{"compound": "NaTaN₂(101̄)", "space_group": "P2/c", "method": "r2SCAN", "ionization energy [eV]": 4.33}
{"compound": "IrAsSe(100)", "space_group": "P2₁3", "method": "r2SCAN", "ionization energy [eV]": 5.18}
{"compound": "In₂SnBr₆(001)", "space_group": "P1̄", "method": "r2SCAN+rVV10", "ionization energy [eV]": 6.70}
{"compound": "Cu2S", "space_group": "P43212", "system": "(102) surface", "method": "r2SCAN", "ionization energy [eV]": 4.58}
{"compound": "CaCoOS(101̄0)", "space_group": "P6₃mc", "method": "r2SCAN+U", "ionization energy [eV]": 5.07}
{"compound": "Li3PS4", "space_group": "Pmn21", "system": "(110) surface", "method": "r2SCAN", "ionization energy [eV]": 6.01}
{"compound": "TmMoO₄(010)", "space_group": "C2/c", "method": "r2SCAN", "remark": "4f levels left out", "ionization energy [eV]": 4.64}
{"compound": "Sc₂SnO₅(110)", "space_group": "Cmcm", "method": "r2SCAN", "ionization energy [eV]": 6.52}
{"compound": "delafossite CuInO₂(011̄2)", "space_group": "R3̄m", "method": "r2SCAN", "ionization energy [eV]": 4.91}
{"compound": "Ra₃Bi₂O₈(011̄5)", "space_group": "R3̄m", "method": "r2SCAN", "ionization energy [eV]": 6.04}
{"compound": "TlScTe₂(0001)", "space_group": "R3̄m", "method": "r2SCAN", "ionization energy [eV]": 3.58}
{"compound": "NbSb₇F₄₀(1̄11)", "space_group": "P1̄", "method": "r2SCAN+rVV10", "ionization energy [eV]": 10.80}
{"compound": "defect spinel Zn₂Ti₃O₈(110)", "method": "r2SCAN", "ionization energy [eV]": 7.93}
{"compound": "MgCd4Te5", "space_group": "I-4", "system": "(210) surface", "method": "r2SCAN+rVV10", "ionization energy [eV]": 5.64}
{"compound": "Al₂TeO₆(101)", "space_group": "P4₂/mnm", "method": "r2SCAN", "ionization energy [eV]": 7.43}
{"compound": "BiO₂(110)", "space_group": "C2/c", "method": "r2SCAN", "ionization energy [eV]": 5.13}
{"compound": "YCu₃S₃(0001)", "space_group": "R3̄", "method": "r2SCAN", "ionization energy [eV]": 4.41}
{"compound": "ScIn(BO₃)₂(101̄4)", "space_group": "R3̄", "method": "r2SCAN", "ionization energy [eV]": 7.07}
{"compound": "CaBeO₂(110)", "space_group": "I4̄2d", "method": "r2SCAN", "ionization energy [eV]": 4.69}
{"compound": "ordered MgSn₀.₅Si₀.₅N₂(102)", "space_group": "I4̄2m", "method": "r2SCAN", "ionization energy [eV]": 5.09}
{"compound": "β-CsBiS₂(100)", "space_group": "P2₁/c", "method": "r2SCAN+rVV10", "ionization energy [eV]": 4.24}
{"compound": "HfVN2", "space_group": "P63/mmc", "system": "(10-12) surface", "method": "r2SCAN", "ionization energy [eV]": 4.07}
{"compound": "Zn₂SiO₄-III(210)", "method": "r2SCAN", "ionization energy [eV]": 7.30}
{"compound": "NaCuSe₂(001)", "space_group": "P2₁/c", "method": "r2SCAN", "ionization energy [eV]": 3.40}